According to the study of doping limits (r2SCAN+rVV10, against HSE06's band edges), Hg2Cd2Te3Se (space group Pmm2) has a p-type doping limit above the valence-band top of -0.20 eV and a n-type doping limit below the conduction-band bottom of -0.43 eV.
According to the study of doping limits (r2SCAN, against HSE06's band edges), inverse spinel Mg2SnO4 (space group Imma) has a n-type doping limit below the conduction-band bottom of 0.04 eV and a p-type doping limit above the valence-band top of 1.85 eV.